Simulation summary

| crystal | symmetry | system | method | remark | ²⁷Al Fermi contact coupling A_iso [MHz] | ²⁷Al dipolar hyperfine coupling b (A∥ = a_iso + 2b) [MHz] |
|---|---|---|---|---|---|---|
| wurtzite AlN | P63mc | (O_N–O_N) defect complex, charge +1, spin 1/2, about Cs symmetry, nucleus: Al with 2 N at 1.88 to 1.91 Å and 2 O at 1.99 to 2.00 Å, with the most spin | r²SCAN on HSE06 geometries | this charge is never the stable one; the isotropic part lacks core polarization | 417 | 21.4 |